DFT results

- elemental silicon, Ni–B defect pair (Niᵢ–B(Si)), charge -1, C3v symmetry, local vibrational mode: the only one found about its light atoms: r2SCAN meta-GGA (remark: further local modes may be missing) kinetic energy distribution (KED) fraction for the B atom in the defect 0.88, kinetic energy distribution (KED) fraction for one silicon atom 2.03 Å from the defect's boron 0.09, angle between ⟨111⟩ and the displacement of the defect B atom 0 °
- the gas-phase reaction Hf(MeCp)2Me(OMe) + NH3 → Hf(MeCp)2(NH2)(OMe) + CH4: r2SCAN-D4//PBE0-D3(BJ) (remark: not checked against measurements; the barrier from the reactants' complex may be much higher) one-step barrier height in enthalpy at 298 K with respect to the free reactants 88.0 kJ/mol